DFT results

[DFT (PBEsol)] CsHO(110) surface (Pnma), 9.2 Å slab: surface energy σ = 0.2 J/m^2